Simulation summary

- NaSnSbTe3 in Imm2: r2SCAN+rVV10 total magnetic moment per atom 0.0 μB per atom
- HgIn4Te3 in P21/m: r2SCAN+rVV10 total magnetic moment per atom 0.0 μB per atom
- Zn$_3$WN$_4$ in Pmn2$_1$, orthorhombic: HSE06 total magnetic moment per atom 0.0 μB per atom
- CuBe$_2$GaS$_4$ in I$\bar{4}$, tetragonal: r2SCAN+rVV10 total magnetic moment per atom 0.0 μB per atom